Computed values

| compound | system | functional | remark | result |
|---|---|---|---|---|
| hydroxylated α-cristobalite SiO₂(101) (4.9 OH/nm², single silanols) | etch step (*O)2SnF2 + HF(g) + H2O(g) → (*O)SnF3···*OH + H2O(g) (HF adding across the Sn-O back bond, with H2O as the proton's relay; once the site has reacted with 1 HF; Sn in place of the reacting Si atom; the site also has a dative bond to *OH), 1.63 nm² cell | r²SCAN+rVV10 | the saddle covers only a later part of the step | Sn-F distance at the transition state (a bond that the reaction forms) 1.97 Å; O-H distance at the transition state (a bond that the reaction forms, shorter of two) 0.99 Å; O-H distance at the transition state (a bond that the reaction forms, longer of two) 1.21 Å; fluorine–hydrogen separation in the transition state for the bond that breaks 1.58 angstrom; oxygen–hydrogen separation in the transition state for the bond that breaks 1.22 angstrom; lower bound for the imaginary wavenumber at the transition state 227 cm^-1 |
| a 6-atom Pd cluster on Si(111), with one CH3 on each top Si atom | lowest form found, unreacted with the surface | HSE06+D3(BJ)//r²SCAN+rVV10 | the same calculation in r2SCAN+rVV10 missed its lab check; may include a change of the surface itself; an atom lies within the surface; rests on an intact structure that is metastable against reacting with the surface | average binding energy per atom of the supported cluster, free-atom reference (positive = bound) 1.96 eV |